When La2YAlO6 [P4/mmm, #123] is calculated with r²SCAN (remark: doubtful), the harmonic mean of the directional hole effective masses is 0.701 m_0.
When CsNaO8I2 [R-3m, #166] is calculated with PBEsol, the volume per atom is 18 A^3/atom.
When SnSiO4 [F-43m] is calculated with PBEsol+U, the G_H is 22.20 GPa, the Hill-averaged Young's modulus is 62.41 GPa, the elastic tensor component C11 is 124.9 GPa, the elastic tensor component C12 is 102.7 GPa and the elastic tensor component C44 is 35.16 GPa.
When Sn2ZrSiGe4 [Cm, #8] (Cm ordering, 0% unlike pairs) is calculated with PET-OMAD-S (machine-learned potential), the bulk modulus B_0 is 59 GPa.